Pt2PdBaO6 in Cmmm, in the SrPdPt2O6 lattice
functional: PBEsol+DMFT
largest lasting moment of a d shell in the paramagnet: 0.010 μB
largest instantaneous moment of a d shell: 0.847 μB

GaRhLi2 in F-43m
functional: PBEsol+DMFT
largest lasting moment of a d shell in the paramagnet: 0.028 μB
largest instantaneous moment of a d shell: 1.087 μB
mass enhancement of the quasiparticles: 1.054